Simulation summary

1. isolated CH4 molecule on free-standing 1L h-BN with an 16-atom pyrene-type pore whose 10 rim atoms are each bonded to one H, the two faces of the relaxed defect are inequivalent, one labelled upper: r2SCAN+rVV10 (remark: the top lies outside the opening, and another way may avoid it) ΔZPE at the permeation transition state relative to the gas phase 0.018 eV